DFT results

1. TiMoNiGa5 (Pmm2, no. 25): DFT (r2SCAN) 589 nm reflectivity 45.29 %, index of refraction at 589 nm 3.398, extinction coefficient at 589 nm 2.345, index of refraction at 193 nm 1.766, extinction coefficient at 193 nm 3.028
2. FePdAs (P4/nmm, no. 129), lattice parameters set to FePdP values: r²SCAN-L 589 nm reflectivity 48.58 %, index of refraction at 589 nm 3.172, extinction coefficient at 589 nm 2.696, index of refraction at 193 nm 1.944, extinction coefficient at 193 nm 1.787
3. HgSnSTe (I-4m2, no. 119): DFT (r2SCAN) 589 nm reflectivity 54.00 %, index of refraction at 589 nm 3.729, index of refraction at 193 nm 1.278, extinction coefficient at 193 nm 1.554
4. Ti2Co3Ni2Al3 (P4mm, no. 99), pressurized to 6 GPa: DFT (PBEsol) 589 nm reflectivity 50.01 %, index of refraction at 589 nm 3.115, extinction coefficient at 589 nm 2.827, index of refraction at 193 nm 1.577, extinction coefficient at 193 nm 2.291
5. BeHgCuS3 (Imm2, no. 44): DFT (r2SCAN) 589 nm reflectivity 15.53 %, index of refraction at 589 nm 2.238, extinction coefficient at 589 nm 0.336, index of refraction at 193 nm 2.385, extinction coefficient at 193 nm 0.876
6. NbAg3 (P4/nmm): DFT (PBEsol) 589 nm reflectivity 66.47 %, index of refraction at 589 nm 2.161, extinction coefficient at 589 nm 3.973, index of refraction at 193 nm 0.967, extinction coefficient at 193 nm 1.772
7. YPtPO (P4/nmm, no. 129), lattice parameters set to LaPtPO values: mBEEF 589 nm reflectivity 16.66 %, index of refraction at 589 nm 2.362, extinction coefficient at 589 nm 0.181, index of refraction at 193 nm 2.282, extinction coefficient at 193 nm 1.223
8. LaYbH2O4 (Pm), -2.4% biaxial strain in the (100) plane, other dimensions held: HSE06+BSE 589 nm reflectivity 11.45 %, index of refraction at 589 nm 2.023